Computed values

MS2 run on CuH2 (space group P4_2/mnm, #136) finished: DOS within ~0.2 eV of E_F = 0.168 states/eV per atom
PBE+D4 run on indium(III) arsenide, (110) thin film, about 9 Å thick, with N for the outermost As finished: ionization energy = 4.78 eV
DFT (PBEsol) run on TaPbSe2 (space group P-6m2, #187) finished: formation enthalpy = -0.69 eV atom⁻¹
r2SCAN meta-GGA run on Ge3SSeTe (space group P3m1, #156), (11-20) face, 7.9 Å film finished: electron affinity χ = 3.93 eV